MEAM (force field) predicts that hexagonal NiPd (P6̄m2, hexagonal) (1/1 superlattice) has a shear modulus (Hill average) of 66.52 GPa, a Young's modulus (Hill average) of 178.3 GPa, a highest zone-centre vibration of the computed cell of 230.4 cm⁻¹, a Poisson's ratio (Hill average) of 0.340, a longitudinal speed of sound in a polycrystal of 5.141 km/s and a transverse speed of sound in a polycrystal of 2.532 km/s. MACE-MPA-0+D3(BJ) (machine-learned potential) predicts that Mg3AsP (Cmme) (1 + 1 superlattice) has a shear modulus (Hill average) of 27.76 GPa, a Young's modulus (Hill average) of 71.86 GPa and a highest zone-centre vibration of the computed cell of 366.8 cm⁻¹. MACE-MPA-0 (machine-learned potential) gives monoclinic CoNi₃Al₄Si₄ (P2₁/m, monoclinic) (4/4 superlattice) a shear modulus (Hill average) of 49.96 GPa, a Young's modulus (Hill average) of 133.3 GPa, a Poisson's ratio (Hill average) of 0.334, a longitudinal speed of sound in a polycrystal of 6.693 km/s, a transverse speed of sound in a polycrystal of 3.343 km/s and an elastic Debye temperature of 462.3 K. MACE-MPA-0 (machine-learned potential) gives orthorhombic Pb₂Si₂CGe₃ (Pmm2, orthorhombic) a shear modulus (Hill average) of 8.56 GPa, a Young's modulus (Hill average) of 24.11 GPa, a highest zone-centre vibration of the computed cell of 577.8 cm⁻¹, a Poisson's ratio (Hill average) of 0.408, a longitudinal speed of sound in a polycrystal of 2.938 km/s and a transverse speed of sound in a polycrystal of 1.157 km/s. PET-OMat-S (machine-learned potential) predicts that orthorhombic ordered TaAs₀.₅P₀.₅ (Imm2, orthorhombic) has a shear modulus (Hill average) of 105.6 GPa, a Young's modulus (Hill average) of 267.4 GPa and a highest zone-centre vibration of the computed cell of 377.4 cm⁻¹. MACE-MPA-0 (machine-learned potential) predicts that monoclinic CrMoNi₆ (P2₁/m, monoclinic) (2/2 superlattice) (remark: not the ground state) has a shear modulus (Hill average) of 96.76 GPa, a Young's modulus (Hill average) of 252.3 GPa, a Poisson's ratio (Hill average) of 0.304, a longitudinal speed of sound in a polycrystal of 6.189 km/s, a transverse speed of sound in a polycrystal of 3.286 km/s and an elastic Debye temperature of 483.2 K. Stillinger-Weber (force field) predicts that Hg2SeS (P3m1) has a shear modulus (Hill average) of 21.30 GPa, a Young's modulus (Hill average) of 57.09 GPa, an elastic constant C11 of 89.76 GPa, an elastic constant C12 of 46.86 GPa, an elastic constant C13 of 42.13 GPa and an elastic constant C33 of 93.58 GPa. MACE-MPA-0 (machine-learned potential) predicts that tetragonal Mg₄SSe₂Te (I4̄2m, tetragonal) has a shear modulus (Hill average) of 17.30 GPa, a Young's modulus (Hill average) of 46.21 GPa, an elastic constant C11 of 60.51 GPa, an elastic constant C12 of 40.10 GPa, an elastic constant C13 of 40.14 GPa and an elastic constant C33 of 59.63 GPa. EAM (force field) gives Co2PdPtNi2 (P3m1) (1 + 1 superlattice) a shear modulus (Hill average) of 57.03 GPa, a Young's modulus (Hill average) of 154.2 GPa, an elastic constant C11 of 271.9 GPa, an elastic constant C12 of 138.8 GPa, an elastic constant C13 of 117.0 GPa and an elastic constant C33 of 275.6 GPa. PET-OMat-S (machine-learned potential) predicts that tetragonal TiCrN₂ (P4/mmm, tetragonal) has a shear modulus (Hill average) of 132.7 GPa, a Young's modulus (Hill average) of 329.8 GPa, an elastic constant C11 of 371.3 GPa, an elastic constant C12 of 169.0 GPa, an elastic constant C13 of 90.84 GPa and an elastic constant C33 of 480.1 GPa. PET-OMat-S (machine-learned potential) gives Ti4CoNiCu2 (P4mm) (1 + 1 superlattice) a shear modulus (Hill average) of 60.77 GPa, a Young's modulus (Hill average) of 158.7 GPa, a highest zone-centre vibration of the computed cell of 297.2 cm⁻¹, a Poisson's ratio (Hill average) of 0.306, a longitudinal speed of sound in a polycrystal of 5.772 km/s and a transverse speed of sound in a polycrystal of 3.053 km/s. PET-MAD-S 1.6 (machine-learned potential) gives tetragonal Ag₄TiSe₄ (I4̄2m, tetragonal) a shear modulus (Hill average) of 11.14 GPa, a Young's modulus (Hill average) of 30.81 GPa, an elastic constant C11 of 64.80 GPa, an elastic constant C12 of 35.46 GPa, an elastic constant C13 of 36.14 GPa and an elastic constant C33 of 50.88 GPa.